First-principles data

| Crystal | Symmetry | Case | Functional | Remark | Result |
|---|---|---|---|---|---|
| orthorhombic SiS2 | No. 72 | Ir substituting for Si, 1 of 16 replaced | MS-B86bl | - | total spin magnetic moment of the cell 1.001 μ_B; largest on-site spin moment 0.454 μ_B |
| ordered AlP0.25As0.75 | No. 121 | neutral Al-on-P antisite, 64-atom supercell | DFT-LDA | doubtful: the moment doesn't fit the electron count, so bands are partly filled on this k-mesh | total spin magnetic moment of the cell 1.775 μ_B; largest on-site spin moment 0.509 μ_B |
| Cs2LuAgCl6 | No. 225 | neutral Cs vacancy defect, 40-atom supercell | DFT (PBEsol) | - | total spin magnetic moment of the cell 1 μ_B; largest on-site spin moment 0.109 μ_B |
| GaAl5P3Sb3 | No. 25 | neutral Ga-on-P antisite (site 2 of 2), 24-atom supercell | DFT-LDA | doubtful | total spin magnetic moment of the cell 0.342 μ_B; largest on-site spin moment 0.100 μ_B |
| Ga5AlN6 | Pm | neutral Ga vacancy (site 1 of 5), 24-atom cell | rMS-RPBEl | - | total spin magnetic moment of the cell 3.001 μ_B; largest on-site spin moment 0.526 μ_B |
| BaZnSe2 | No. 84 | Ga substituting for Zn, 1 of 8 replaced | DFT (PBEsol) | doubtful: the moment doesn't fit the electron count, so bands are partly filled on this k-mesh | total spin magnetic moment of the cell 0.750 μ_B; largest on-site spin moment 0.161 μ_B |
| Ca2Ta2O7 | Fd-3m | As substituting for O (next to 4 Ca), 1 in 28 | r2SCAN meta-GGA | - | total spin magnetic moment of the cell 1 μ_B; largest on-site spin moment 0.379 μ_B |
| SiO2 | No. 182 | Ir substituting for Si, 1 of 12 replaced | DFT (PBEsol) | - | total spin magnetic moment of the cell 1 μ_B; largest on-site spin moment 0.386 μ_B |
| IrNi7 | No. 225 | In substituting for Ir, 1 of 4 replaced | HISS | doubtful | total spin magnetic moment of the cell 28.27 μ_B |
| Li2O | No. 225 | Ir substituting for Li, 1 of 32 replaced | SCAN | - | total spin magnetic moment of the cell 2 μ_B; largest on-site spin moment 1.404 μ_B |
| Ag2CdGeS4 | No. 121 | Mn substituting for Ag, 1 of 8 replaced | r2SCAN meta-GGA | doubtful: the moment doesn't fit the electron count, so bands are partly filled on this k-mesh | total spin magnetic moment of the cell 4.569 μ_B; largest on-site spin moment 4.284 μ_B |
| 3R delafossite YCuO2 | - | Pb substituting for Y, 1 of 7 replaced | r2SCAN meta-GGA | - | total spin magnetic moment of the cell 1 μ_B; largest on-site spin moment 0.111 μ_B |
| MgO2 | Pa-3 | Ni substituting for Mg, 1 in 16 | DFT (PBEsol) | - | total spin magnetic moment of the cell 2 μ_B; largest on-site spin moment 1.506 μ_B |
| Cd2HgZn3Se6 | No. 156 | Sb substituting for Cd (site 2 of 2), Sb doping level: 25% | DFT-LDA | doubtful | total spin magnetic moment of the cell 0.301 μ_B; largest on-site spin moment 0.049 μ_B |
| InPO4 | No. 141 | Ti substituting for In, 1 of 8 replaced | WC | - | total spin magnetic moment of the cell 1 μ_B; largest on-site spin moment 0.918 μ_B |
| La3Mn2Sb3O14 | No. 166 | Al substituting for Mn (8-fold site), 1 of 4 replaced | r2SCAN+rVV10 | doubtful: the moment doesn't fit the electron count, so bands are partly filled on this k-mesh | total spin magnetic moment of the cell 14.37 μ_B; largest on-site spin moment 4.390 μ_B |